Relaxed structures from a DFT study of one triplet O2 molecule in amorphous GeO2

They can include metastable forms, forms that only their symmetry keeps from distorting, and reference structures, such as a clean host or a free molecule. Many lattices were held, and may come from another functional. Learned potentials proposed many of the starting structures, and made any amorphous part.

A cell of the film with one added O2 (36 Ge and 74 O atoms, net moment 2 μB), relaxed in r2SCAN+rVV10:
110
Lattice="11.9924 -0.0531 -0.4534 -0.0619 13.0124 -0.0189 -0.4539 0.0146 11.75" pbc="T T T"
O 10.173 2.924 -0.331
Ge 7.854 6.183 -0.252
Ge 10.518 12.734 -0.311
Ge 1.09 11.474 0.137
O 6.148 6.469 0.168
O 6.055 2.416 0.37
Ge 11.741 3.284 0.395
O 4.661 12.854 0.54
O 11.71 0.779 0.599
O 11.633 5.059 0.597
O 9.117 12.619 0.724
O 4.496 10.077 1.006
Ge 8.374 11.045 0.975
O 8.76 5.507 1.056
Ge 5.19 11.566 1.6
Ge 10.398 5.724 1.667
O 4.111 4.245 1.768
O 9.582 10.1 1.82
Ge 5.497 3.129 1.854
O 6.902 11.306 1.878
O 1.222 11.736 1.871
O 10.594 7.438 1.976
O 2.489 1.177 2.103
Ge 0.899 0.412 2.297
O 6.831 4.117 2.428
O 0.011 2.793 2.53
Ge 9.56 8.625 2.757
O 7.843 8.253 2.898
O 5.088 1.879 3.05
O 4.447 12.096 3.095
Ge 3.796 0.706 3.218
O 10.473 4.852 3.201
Ge 3.669 4.77 3.385
Ge 11.187 3.269 3.542
O 3.049 6.404 3.559
O 5.262 8.058 3.946
O 0.342 0.463 3.955
O 2.583 3.534 3.992
O 9.866 2.227 4.069
Ge 6.732 4.608 4.12
Ge 6.947 7.78 4.34
O 10.244 8.984 4.323
O 5.032 4.736 4.501
O 7.49 6.115 4.598
O 3.068 0.614 4.829
Ge 3.831 7.43 4.77
O 1.475 11.122 4.788
O 7.393 3.263 4.982
Ge 1.443 12.838 5.103
O 2.585 8.587 5.196
O 0.232 3.24 5.407
Ge 9.012 2.835 5.47
Ge 1.922 3.635 5.607
O 7.362 8.771 5.734
Ge 10.983 8.339 5.759
O -0.192 6.85 6.015
Ge 1.778 9.909 6.012
O 9.906 4.214 6.12
O 2.112 5.296 6.109
O 4.45 6.7 6.257
O 0.974 0.313 6.711
O 0.237 9.497 6.746
O 8.601 1.742 6.78
O 2.644 2.684 6.871
O 9.81 8.088 7.03
Ge 1.003 6.192 7.118
O 5.839 1.454 7.341
Ge 8.086 8.295 7.259
O 2.618 10.787 7.264
O 7.011 4.12 7.506
Ge 1.99 1.308 7.742
Ge 7.26 2.385 7.749
Ge 10.559 4.419 7.743
Ge 3.866 7.262 7.805
O 4.552 8.879 7.835
O 7.174 6.908 7.853
O 2.092 7.321 7.928
O 5.305 11.611 7.896
O 0.198 5.097 8.231
Ge 4.011 10.472 8.274
Ge 5.058 0.268 8.362
O 3.319 0.372 8.372
Ge 7.715 5.377 8.506
O 10.568 2.923 8.643
O 9.47 5.506 8.581
O 7.919 9.465 8.558
O 1.028 1.836 9.088
O 4.527 6.379 9.182
O 7.796 2.308 9.421
Ge 9.492 2.222 9.828
O -0.116 7.883 9.768
O 9.902 0.522 9.921
O 5.627 0.593 9.986
O 3.611 10.739 9.957
O 7.215 5.094 10.153
O 11.019 8.029 10.164
Ge 7.421 9.074 10.192
O 5.695 8.805 10.319
Ge 4.795 7.322 10.658
Ge 1.497 1.611 10.766
O 3.188 2.066 10.875
O 8.207 7.682 10.948
O 1.294 12.895 11.036
O 3.236 7.983 11.101
O 7.715 10.548 11.066
O 10.909 11.254 11.073
Ge 4.651 1.21 11.286
Ge 3.126 9.727 11.306
O 1.406 9.993 11.477
O 0.672 2.916 11.621

A cell of the film with one added O2 (36 Ge and 74 O atoms, net moment 2 μB), relaxed in r2SCAN+rVV10:
110
Lattice="11.9924 -0.0531 -0.4534 -0.0619 13.0124 -0.0189 -0.4539 0.0146 11.75" pbc="T T T"
O 10.197 2.934 -0.334
Ge 10.531 12.745 -0.312
Ge 7.865 6.202 -0.248
Ge 1.099 11.475 0.143
O 6.165 6.508 0.187
O 6.065 2.418 0.378
Ge 11.761 3.292 0.402
O 4.67 12.858 0.538
O 11.72 0.785 0.605
O 11.652 5.066 0.608
O 9.125 12.626 0.715
O 8.775 5.502 1.046
O 4.501 10.082 1.007
Ge 8.382 11.051 0.961
Ge 5.199 11.57 1.597
Ge 10.407 5.727 1.667
O 4.115 4.245 1.776
O 9.585 10.101 1.806
Ge 5.504 3.131 1.861
O 6.911 11.309 1.867
O 1.227 11.738 1.878
O 10.598 7.442 1.971
O 2.5 1.177 2.11
Ge 0.908 0.416 2.303
O 6.835 4.125 2.432
O 0.021 2.798 2.539
Ge 9.562 8.629 2.748
O 7.847 8.252 2.894
O 5.099 1.882 3.059
O 4.461 12.098 3.095
Ge 3.808 0.706 3.224
O 10.477 4.857 3.203
Ge 3.673 4.773 3.393
Ge 11.196 3.279 3.548
O 3.056 6.407 3.566
O 0.352 0.469 3.961
O 2.586 3.539 4.003
O 5.271 8.067 3.955
O 9.878 2.236 4.084
Ge 6.737 4.615 4.125
Ge 6.958 7.788 4.343
O 10.252 8.993 4.309
O 5.037 4.739 4.508
O 7.496 6.122 4.601
O 3.08 0.609 4.835
Ge 3.838 7.437 4.774
O 1.478 11.124 4.788
O 7.401 3.27 4.985
Ge 1.452 12.839 5.107
O 2.594 8.597 5.195
O 0.235 3.26 5.42
Ge 9.021 2.855 5.478
Ge 1.929 3.637 5.619
Ge 10.992 8.342 5.74
O 7.391 8.777 5.732
O -0.15 6.872 5.968
Ge 1.781 9.913 6.014
O 9.902 4.242 6.129
O 2.131 5.292 6.138
O 4.452 6.707 6.262
O 9.552 11.18 6.405
O 0.983 0.306 6.718
O 0.237 9.503 6.745
O 8.615 1.76 6.79
O 2.65 2.676 6.875
O 9.833 8.02 7.011
Ge 1.008 6.213 7.108
O 5.858 1.449 7.342
Ge 8.116 8.287 7.253
O 2.62 10.794 7.265
O 10 11.925 7.267
O 6.988 4.124 7.512
Ge 1.998 1.302 7.749
Ge 7.267 2.393 7.756
Ge 10.553 4.444 7.754
O 7.179 6.915 7.843
Ge 3.869 7.272 7.81
O 4.555 8.888 7.832
O 2.093 7.34 7.931
O 5.314 11.613 7.899
O 0.173 5.168 8.245
Ge 4.014 10.48 8.275
Ge 5.07 0.27 8.365
O 3.331 0.371 8.379
Ge 7.691 5.381 8.512
O 10.597 2.936 8.636
O 9.445 5.486 8.621
O 7.973 9.458 8.555
O 1.037 1.83 9.096
O 4.535 6.387 9.184
O 7.82 2.332 9.425
Ge 9.519 2.237 9.821
O 9.925 0.535 9.918
O 5.644 0.605 9.986
O 3.619 10.746 9.959
O 7.174 5.121 10.158
Ge 7.447 9.076 10.183
O 5.721 8.807 10.297
Ge 4.815 7.333 10.656
Ge 1.512 1.611 10.773
O 3.202 2.069 10.874
O 8.237 7.69 10.947
O 1.308 12.896 11.047
O 3.254 7.991 11.096
O 7.726 10.557 11.05
O 10.918 11.263 11.073
Ge 4.664 1.214 11.287
Ge 3.131 9.732 11.306
O 1.41 9.993 11.476
O 0.694 2.918 11.632

A cell of the film with one added O2 (36 Ge and 74 O atoms, net moment 2 μB), relaxed in r2SCAN+rVV10:
110
Lattice="11.9924 -0.0531 -0.4534 -0.0619 13.0124 -0.0189 -0.4539 0.0146 11.75" pbc="T T T"
O 10.147 2.943 -0.313
Ge 7.822 6.21 -0.251
Ge 10.496 12.765 -0.298
Ge 1.073 11.515 0.1
O 6.124 6.503 0.196
O 6.023 2.483 0.368
Ge 11.711 3.305 0.42
O 11.696 0.797 0.617
O 11.6 5.079 0.629
O 4.634 12.919 0.563
O 9.092 12.649 0.733
O 8.722 5.486 1.034
Ge 8.339 11.079 0.977
O 4.41 10.146 1.065
Ge 5.151 11.627 1.622
Ge 10.339 5.724 1.679
Ge 5.463 3.204 1.848
O 4.075 4.318 1.774
O 9.537 10.121 1.822
O 1.25 11.761 1.835
O 6.863 11.34 1.872
O 10.506 7.44 1.976
O 2.471 1.22 2.117
O 1.595 8.617 2.248
Ge 0.9 0.419 2.298
O 6.795 4.187 2.432
O -0.027 2.813 2.554
Ge 9.493 8.643 2.753
O 7.774 8.28 2.895
O 0.743 9.112 2.974
O 5.066 1.961 3.054
O 4.444 12.175 3.127
Ge 3.786 0.781 3.236
O 10.406 4.859 3.218
Ge 3.637 4.824 3.4
Ge 11.143 3.287 3.56
O 3.011 6.451 3.599
O 0.336 0.451 3.954
O 2.553 3.581 3.996
O 5.223 8.096 3.991
O 9.838 2.23 4.095
Ge 6.702 4.649 4.132
O 10.147 8.999 4.33
Ge 6.912 7.816 4.36
O 5.002 4.791 4.514
O 7.463 6.153 4.621
O 3.056 0.71 4.848
Ge 3.8 7.46 4.819
O 1.578 11.181 4.821
O 7.356 3.286 4.971
Ge 1.454 12.893 5.12
O 2.575 8.617 5.293
O 0.201 3.268 5.418
Ge 8.968 2.856 5.478
Ge 1.889 3.676 5.61
Ge 10.941 8.382 5.746
O 7.345 8.808 5.747
O -0.205 6.911 5.991
O 9.862 4.237 6.126
O 2.072 5.338 6.11
Ge 1.755 9.959 6.059
O 4.41 6.72 6.306
O 0.957 0.361 6.719
O 0.166 9.583 6.701
O 8.557 1.767 6.791
O 2.615 2.74 6.883
O 9.795 8.103 7.039
Ge 0.961 6.235 7.113
Ge 8.069 8.318 7.268
O 5.798 1.494 7.353
O 2.521 10.792 7.388
O 6.969 4.147 7.502
Ge 10.513 4.449 7.749
Ge 1.959 1.366 7.754
Ge 7.223 2.417 7.763
O 7.139 6.938 7.848
Ge 3.811 7.301 7.842
O 4.506 8.915 7.872
O 5.246 11.656 7.882
O 2.035 7.351 7.963
O 0.139 5.158 8.229
Ge 3.975 10.511 8.317
Ge 5.016 0.31 8.373
O 3.279 0.427 8.396
Ge 7.666 5.406 8.505
O 9.419 5.521 8.597
O 7.904 9.485 8.569
O 10.538 2.954 8.651
O 0.999 1.909 9.095
O 4.473 6.414 9.217
O 7.768 2.35 9.432
Ge 9.465 2.255 9.84
O 9.876 0.555 9.935
O 5.595 0.633 9.996
O 3.672 10.793 10.017
O 7.144 5.136 10.147
Ge 7.407 9.095 10.204
O 5.684 8.822 10.341
Ge 4.768 7.353 10.688
Ge 1.471 1.665 10.768
O 3.161 2.119 10.884
O 8.197 7.702 10.957
O 1.26 12.947 11.009
O 3.22 8.031 11.145
O 7.695 10.576 11.067
O 10.885 11.286 11.081
Ge 4.625 1.263 11.294
Ge 3.106 9.775 11.332
O 1.377 10.046 11.386
O 0.644 2.953 11.643

A cell of the film with one added O2 (36 Ge and 74 O atoms, net moment 2 μB), relaxed in r2SCAN+rVV10:
110
Lattice="11.9924 -0.0531 -0.4534 -0.0619 13.0124 -0.0189 -0.4539 0.0146 11.75" pbc="T T T"
O 10.218 2.902 -0.384
Ge 10.565 12.708 -0.357
Ge 7.895 6.167 -0.3
O 6.193 6.461 0.132
Ge 1.145 11.463 0.118
O 6.103 2.411 0.338
Ge 11.782 3.244 0.358
O 11.759 0.769 0.532
O 4.727 12.844 0.509
O 11.671 5.014 0.588
O 9.188 12.583 0.709
Ge 8.427 11.017 0.95
O 8.794 5.474 1.004
O 4.573 10.066 0.966
Ge 10.421 5.669 1.645
Ge 5.254 11.557 1.57
O 4.146 4.236 1.735
Ge 5.531 3.12 1.821
O 9.626 10.035 1.763
O 6.963 11.296 1.863
O 1.245 11.742 1.851
O 10.626 7.376 1.982
O 2.532 1.167 2.067
Ge 0.93 0.426 2.261
O 6.861 4.111 2.401
O 0.043 2.737 2.494
Ge 9.588 8.58 2.73
O 7.871 8.213 2.871
O 5.125 1.866 3.013
O 4.494 12.082 3.059
Ge 3.836 0.688 3.183
O 10.473 4.772 3.166
Ge 3.701 4.757 3.354
Ge 11.21 3.201 3.507
O 3.086 6.392 3.523
O 0.367 0.461 3.919
O 2.61 3.517 3.947
O 5.295 8.044 3.932
O 9.898 2.151 4.041
Ge 6.76 4.582 4.098
Ge 6.979 7.755 4.32
O 10.265 8.97 4.291
O 9.194 12.044 4.318
O 5.059 4.711 4.476
O 7.514 6.088 4.589
Ge 3.855 7.418 4.741
O 1.491 11.116 4.748
O 3.096 0.597 4.79
O 7.417 3.217 4.935
Ge 1.466 12.831 5.068
O 2.611 8.578 5.16
O 10.053 12.014 5.191
Ge 9.033 2.783 5.425
O 0.262 3.195 5.37
Ge 1.949 3.607 5.562
Ge 11.014 8.331 5.724
O 7.411 8.754 5.702
O 2.127 5.274 6.049
O -0.169 6.84 5.961
Ge 1.805 9.905 5.97
O 9.929 4.165 6.066
O 4.456 6.677 6.23
O 1.007 0.303 6.68
O 8.62 1.702 6.744
O 0.27 9.485 6.71
O 2.674 2.673 6.837
O 9.855 8.072 7.008
Ge 1.02 6.167 7.059
Ge 8.129 8.278 7.231
O 2.649 10.789 7.215
O 5.862 1.435 7.301
O 7.024 4.098 7.453
Ge 2.023 1.297 7.711
Ge 7.282 2.364 7.707
Ge 10.581 4.379 7.687
O 7.207 6.892 7.812
Ge 3.872 7.239 7.778
O 4.552 8.858 7.801
O 2.097 7.286 7.9
O 5.332 11.588 7.865
O 0.211 5.079 8.175
Ge 4.029 10.457 8.238
Ge 5.088 0.248 8.326
O 3.351 0.358 8.341
Ge 7.733 5.352 8.455
O 9.488 5.459 8.528
O 7.959 9.451 8.525
O 10.604 2.881 8.587
O 1.07 1.821 9.065
O 4.548 6.359 9.15
O 7.829 2.31 9.376
Ge 9.525 2.195 9.778
O 9.906 0.489 9.879
O 5.673 0.582 9.944
O 3.63 10.722 9.921
O 7.235 5.083 10.105
Ge 7.459 9.06 10.159
O 5.735 8.783 10.267
Ge 4.835 7.304 10.62
Ge 1.553 1.593 10.739
O 3.243 2.052 10.841
O 8.255 7.666 10.906
O 7.74 10.534 11.037
O 10.969 11.237 11.027
O 1.359 12.875 11.009
O 3.281 7.97 11.076
Ge 4.708 1.2 11.251
Ge 3.177 9.713 11.283
O 1.46 9.976 11.484
O 0.729 2.9 11.595

A cell of the film with one added O2 (36 Ge and 74 O atoms, net moment 2 μB), relaxed in r2SCAN+rVV10:
110
Lattice="11.8712 0.3366 -0.1429 0.3368 11.5012 -0.1644 -0.1429 -0.1642 11.8324" pbc="T T T"
O 8.311 4.347 -0.104
Ge 5.824 9.546 -0.143
O 2.376 9.648 -0.076
O 5.664 3.457 0.141
Ge 3.188 8.123 0.193
O 10.56 2.688 0.384
O 3.211 2.11 0.489
Ge 8.953 5.811 0.684
O 7.317 9.722 0.707
O 4.816 8.439 0.761
O 7.847 1.799 1.025
Ge 12.002 11.266 0.998
O 1.152 3.549 1.327
O 2.436 7.172 1.439
Ge 6.536 2.858 1.503
Ge 11.306 3.816 1.533
O 7.641 6.608 1.533
O 10.398 11.656 1.544
O 1.018 0.59 1.699
Ge 1.997 2.03 1.748
O 10.34 5.271 1.664
O 4.802 5.693 1.992
O 0.313 9.45 2.099
O 9.383 8.78 2.235
Ge 8.691 0.974 2.332
Ge 7.868 9.649 2.37
O 5.45 1.871 2.452
O 7.149 4.114 2.569
Ge 6.48 5.718 2.568
Ge 3.463 6.591 2.737
O 8.034 11.286 2.942
Ge 10.937 9.092 2.993
O 11.566 3.06 3.106
O 2.771 1.884 3.319
O 11.473 7.451 3.32
O 8.956 2.094 3.636
O 4.169 7.963 3.574
O 6.732 9.166 3.587
O 2.214 5.766 3.693
Ge 4.409 2.292 3.781
O 4.41 4.013 4.226
O 6.537 6.419 4.173
Ge 10.406 2.752 4.347
Ge 5.737 7.989 4.357
Ge 0.975 6.754 4.469
O 10.626 10.034 4.462
O 1.689 8.327 4.852
O 9.886 4.278 5.047
O 5.027 1.5 5.236
O 11.067 1.687 5.574
O 7.107 3.52 5.553
Ge 3.83 4.474 5.827
O 3.856 6.219 5.844
O 0.262 6.039 5.914
O 5.504 8.434 6.038
O 2.175 3.991 6.071
Ge 8.609 4.105 6.236
Ge 10.417 9.799 6.193
O 2.315 10.724 6.345
Ge 5.931 2.502 6.386
Ge 1.718 9.085 6.419
O 9.324 8.441 6.509
O 8.325 5.69 6.897
O 11.967 9.443 6.944
O 9.794 11.319 6.857
Ge 1.065 4.947 7.025
Ge 4.352 7.468 6.966
Ge 10.188 1.425 7.09
O 4.786 3.672 7.061
O 9.07 2.78 7.336
O 2.916 8.332 7.5
O 6.655 1.433 7.561
Ge 9.07 7.105 7.623
O 2.116 1.628 7.732
O 0.054 3.734 7.772
Ge 2.845 11.441 7.859
O 1.928 5.885 8.236
O 5.164 6.656 8.265
O 4.486 10.925 8.271
O 11.301 1.481 8.447
O 10.552 6.67 8.475
Ge 0.74 2.32 8.593
O 7.922 7.497 8.875
Ge 7.083 1.878 9.217
O 6.493 3.537 9.345
O 1.913 11.015 9.309
O 9.715 9.767 9.377
Ge 6.317 7.18 9.466
O 0.748 8.345 9.557
Ge 1.535 6.767 9.695
O 3.991 1.7 9.777
O 8.706 1.872 9.922
O 10.323 4.212 9.936
Ge 4.742 0.134 9.952
O 6.454 0.475 10.061
Ge 10.629 5.936 10.081
O 5.904 8.763 10.065
O 1.295 2.755 10.202
O 3.712 4.302 10.394
Ge 1.196 9.834 10.367
O 9.04 9.951 10.38
O 3.064 7.065 10.508
Ge 5.481 4.321 10.555
O 0.434 5.815 10.695
O 6.146 5.945 10.715
Ge 2.968 2.729 10.756
Ge 9.358 3.126 10.936
O 11.725 10.905 11.085
O 9.513 6.659 11.253
O 4.769 10.839 11.32

A cell of the film with one added O2 (36 Ge and 74 O atoms, net moment 2 μB), relaxed in r2SCAN+rVV10:
110
Lattice="11.8712 0.3366 -0.1429 0.3368 11.5012 -0.1644 -0.1429 -0.1642 11.8324" pbc="T T T"
Ge 5.821 9.542 -0.151
O 8.312 4.333 -0.119
O 2.367 9.637 -0.067
O 5.694 3.436 0.1
Ge 3.188 8.113 0.18
O 10.562 2.681 0.359
O 3.228 2.187 0.494
Ge 8.944 5.795 0.678
O 4.822 8.414 0.737
O 7.334 9.693 0.675
O 7.861 1.783 1.032
Ge 12.017 11.29 1.017
O 1.119 3.577 1.333
O 2.448 7.145 1.423
Ge 6.545 2.85 1.481
Ge 11.277 3.802 1.534
O 7.638 6.601 1.526
O 1.072 0.602 1.633
Ge 1.998 2.076 1.732
O 10.308 5.252 1.684
O 10.461 11.717 1.66
O 4.815 5.649 1.969
O 0.348 9.479 2.123
O 9.416 8.799 2.211
Ge 7.878 9.627 2.341
Ge 8.682 0.971 2.361
O 5.438 1.89 2.435
O 7.171 4.1 2.547
Ge 6.489 5.698 2.562
O 4.094 10.754 2.555
Ge 3.474 6.544 2.713
O 8.014 11.263 2.922
Ge 10.959 9.11 2.993
O 11.518 3.012 3.092
O 2.749 1.993 3.316
O 11.496 7.466 3.303
O 4.192 7.902 3.556
O 6.75 9.119 3.556
O 8.902 2.074 3.691
O 2.219 5.742 3.679
O 3.574 10.64 3.658
Ge 4.408 2.331 3.766
O 4.438 4.043 4.24
O 6.553 6.385 4.172
Ge 5.754 7.955 4.345
Ge 10.373 2.736 4.357
Ge 0.992 6.747 4.452
O 10.63 10.035 4.47
O 1.726 8.309 4.853
O 9.876 4.27 5.062
O 5.016 1.514 5.213
O 11.055 1.677 5.58
O 7.097 3.53 5.568
Ge 3.835 4.477 5.841
O 0.257 6.022 5.881
O 3.845 6.221 5.86
O 5.513 8.427 6.018
O 2.18 3.988 6.077
Ge 10.43 9.776 6.198
Ge 8.602 4.097 6.254
Ge 5.922 2.495 6.38
Ge 1.725 9.061 6.423
O 2.259 10.723 6.374
O 9.32 8.433 6.509
O 8.321 5.676 6.934
O 11.97 9.36 6.934
O 9.834 11.289 6.905
Ge 1.059 4.95 7.011
Ge 4.367 7.471 6.966
Ge 10.193 1.413 7.104
O 4.778 3.656 7.072
O 9.055 2.754 7.338
O 6.64 1.409 7.544
O 2.94 8.346 7.508
Ge 9.074 7.101 7.629
O 2.108 1.623 7.744
O 0.05 3.741 7.764
Ge 2.811 11.433 7.883
O 1.905 5.912 8.215
O 5.199 6.656 8.25
O 4.453 10.915 8.286
O 11.3 1.499 8.463
O 10.558 6.673 8.478
Ge 0.739 2.336 8.597
O 7.942 7.548 8.88
Ge 7.084 1.854 9.197
O 6.516 3.525 9.314
O 1.883 11.02 9.34
Ge 6.337 7.195 9.459
O 0.717 8.351 9.57
Ge 1.515 6.776 9.685
O 3.991 1.7 9.778
O 8.702 1.849 9.914
O 10.316 4.201 9.911
Ge 4.731 0.13 9.955
O 6.448 0.46 10.048
Ge 10.631 5.922 10.078
O 5.882 8.769 10.051
O 1.311 2.791 10.195
O 3.748 4.319 10.364
Ge 1.169 9.832 10.393
Ge 5.517 4.32 10.527
O 3.049 7.073 10.486
Ge 2.987 2.759 10.741
O 0.435 5.804 10.688
O 6.188 5.942 10.693
Ge 9.356 3.113 10.914
O 11.682 10.876 11.115
O 9.518 6.64 11.254
O 4.769 10.842 11.331

A cell of the film with one added O2 (36 Ge and 74 O atoms, net moment 2 μB), relaxed in r2SCAN+rVV10:
110
Lattice="11.8712 0.3366 -0.1429 0.3368 11.5012 -0.1644 -0.1429 -0.1642 11.8324" pbc="T T T"
Ge 5.828 9.55 -0.192
O 8.335 4.36 -0.111
O 2.358 9.626 -0.087
O 5.72 3.448 0.109
Ge 3.202 8.112 0.143
O 10.589 2.68 0.351
O 3.245 2.194 0.523
O 7.351 9.687 0.622
Ge 8.984 5.8 0.711
O 4.825 8.441 0.718
Ge 12.004 11.256 1.001
O 7.901 1.819 1.059
O 2.444 7.103 1.342
O 1.143 3.541 1.402
Ge 6.561 2.859 1.495
O 7.657 6.602 1.535
O 1.072 0.567 1.559
Ge 11.292 3.764 1.564
O 10.32 5.213 1.734
O 10.46 11.713 1.658
Ge 2.01 2.019 1.752
O 4.81 5.658 1.951
O 0.321 9.455 2.123
O 9.386 8.786 2.234
Ge 7.849 9.622 2.304
Ge 8.686 0.962 2.381
O 5.463 1.868 2.425
O 7.16 4.111 2.574
Ge 6.481 5.711 2.553
Ge 3.442 6.542 2.668
O 7.993 11.252 2.897
Ge 10.929 9.112 3.009
O 11.509 2.918 3.096
O 2.788 1.816 3.316
O 11.466 7.471 3.33
O 4.114 7.932 3.496
O 6.648 9.14 3.455
O 2.187 5.755 3.648
O 8.901 2.014 3.756
Ge 4.422 2.271 3.76
O 4.383 3.996 4.193
O 6.499 6.421 4.153
Ge 5.676 7.984 4.282
Ge 10.382 2.692 4.385
Ge 0.981 6.76 4.455
O 10.613 10.052 4.48
O 1.711 8.324 4.848
O 9.9 4.249 5.049
O 5.069 1.505 5.215
O 11.08 1.67 5.629
O 7.099 3.579 5.572
Ge 3.796 4.455 5.793
O 3.81 6.201 5.825
O 0.264 6.042 5.898
O 2.14 3.968 6.031
O 5.421 8.437 5.953
Ge 8.624 4.111 6.246
Ge 10.448 9.797 6.214
O 7.212 10.486 6.199
Ge 5.932 2.531 6.376
Ge 1.742 9.077 6.417
O 2.316 10.726 6.357
O 9.375 8.426 6.53
O 8.37 5.697 6.915
Ge 4.346 7.443 6.935
O 11.997 9.417 6.945
O 9.857 11.299 6.947
O 4.745 3.665 7.036
Ge 1.059 4.94 7.003
Ge 10.2 1.427 7.147
O 9.059 2.772 7.338
O 7.149 10.153 7.374
O 2.931 8.32 7.505
O 6.641 1.482 7.571
Ge 9.113 7.102 7.653
O 2.078 1.633 7.76
O 0.049 3.75 7.784
Ge 2.804 11.447 7.883
O 1.947 5.871 8.203
O 5.246 6.653 8.189
O 4.452 10.959 8.292
O 11.281 1.528 8.525
O 10.595 6.681 8.506
Ge 0.729 2.353 8.638
O 7.978 7.505 8.918
Ge 7.07 1.921 9.224
O 6.491 3.587 9.325
O 1.858 10.999 9.317
Ge 6.34 7.204 9.435
O 0.721 8.319 9.552
Ge 1.553 6.761 9.659
O 3.97 1.739 9.788
O 8.694 1.893 9.92
O 10.337 4.217 9.921
Ge 4.724 0.176 9.96
O 5.878 8.785 10.005
O 6.434 0.526 10.075
Ge 10.678 5.931 10.104
O 1.304 2.805 10.235
O 3.733 4.351 10.426
O 3.094 7.102 10.431
Ge 1.155 9.806 10.373
Ge 5.503 4.361 10.56
O 0.494 5.786 10.683
O 6.156 5.99 10.705
Ge 2.98 2.784 10.78
Ge 9.376 3.135 10.926
O 11.657 10.823 11.101
O 9.598 6.647 11.312
O 4.769 10.852 11.318

A cell of the film with one added O2 (36 Ge and 74 O atoms, net moment 2 μB), relaxed in r2SCAN+rVV10:
110
Lattice="11.8712 0.3366 -0.1429 0.3368 11.5012 -0.1644 -0.1429 -0.1642 11.8324" pbc="T T T"
Ge 5.824 9.496 -0.156
O 8.309 4.351 -0.144
O 2.352 9.76 -0.065
O 10.704 2.773 0.002
O 5.68 3.503 0.148
Ge 3.122 8.239 0.304
O 3.148 2.267 0.518
O 7.382 9.238 0.553
Ge 8.923 5.811 0.679
O 4.763 8.525 0.832
Ge 11.894 11.269 1.007
O 7.956 1.918 1.074
Ge 11.144 3.69 1.44
O 0.938 0.61 1.544
Ge 6.561 2.884 1.495
O 1.015 3.492 1.638
O 10.318 5.226 1.609
O 7.655 6.584 1.61
O 2.434 7.345 1.628
O 10.273 11.534 1.582
Ge 1.956 1.996 1.764
O 4.828 5.762 2.066
O 9.497 8.743 2.147
O 0.351 9.507 2.146
Ge 7.901 9.439 2.223
Ge 8.538 0.848 2.345
O 5.445 1.886 2.393
O 7.668 11.147 2.461
O 7.16 4.095 2.616
Ge 6.502 5.7 2.649
O 10.777 2.542 2.714
Ge 3.556 6.732 2.832
Ge 10.973 9.115 3.01
O 2.799 1.708 3.281
O 11.515 7.486 3.389
Ge 4.41 2.229 3.748
O 4.338 8.074 3.652
O 7.072 8.971 3.685
O 2.338 5.886 3.806
O 8.598 1.592 3.942
O 0.23 4.34 4.101
O 4.325 3.938 4.221
Ge 10.027 2.555 4.274
O 6.561 6.331 4.278
O 0.807 3.308 4.429
O 10.563 10.094 4.435
Ge 1.053 6.862 4.507
Ge 5.898 7.967 4.451
O 9.642 4.182 4.82
O 1.734 8.473 4.804
O 5.078 1.429 5.174
O 10.968 1.74 5.522
O 7.004 3.602 5.576
Ge 3.888 4.48 5.844
O 4.051 6.217 5.815
O 0.399 6.289 6.049
O 5.645 8.431 6.127
O 2.238 4.134 6.236
Ge 8.54 4.168 6.187
Ge 10.427 9.877 6.178
Ge 5.923 2.446 6.348
Ge 1.754 9.156 6.408
O 2.337 10.799 6.417
O 9.311 8.541 6.496
O 8.396 5.776 6.823
O 11.988 9.521 6.904
O 9.817 11.372 6.91
Ge 4.412 7.479 6.971
Ge 10.162 1.502 7.083
O 4.749 3.557 7.061
Ge 1.111 5.11 7.125
O 9.027 2.854 7.281
O 2.944 8.321 7.434
O 6.666 1.394 7.522
Ge 9.059 7.204 7.598
O 0.046 3.865 7.741
O 2.105 1.705 7.767
Ge 2.466 0.019 8.112
O 5.139 6.624 8.297
O 11.278 1.63 8.428
O 1.972 5.927 8.402
O 4.417 10.94 8.389
O 10.539 6.873 8.494
Ge 0.727 2.455 8.574
O 7.884 7.584 8.834
Ge 7.058 1.888 9.167
O 6.477 3.55 9.316
O 1.806 11.13 9.364
Ge 6.305 7.203 9.46
O 0.786 8.416 9.538
O 10.131 4.398 9.705
O 3.941 1.713 9.841
O 8.696 1.907 9.81
Ge 1.498 6.827 9.815
Ge 4.728 0.168 10.036
O 5.744 8.756 10.023
O 6.438 0.525 10.072
Ge 10.541 6.068 10.065
O 1.283 2.917 10.181
O 3.747 4.358 10.384
Ge 1.132 9.903 10.397
Ge 5.513 4.354 10.553
Ge 9.335 3.223 10.746
O 6.205 5.967 10.716
O 2.99 7.075 10.693
Ge 2.947 2.822 10.756
O 0.326 5.906 10.761
O 11.585 10.826 11.105
O 9.425 6.721 11.271
O 4.88 10.88 11.431
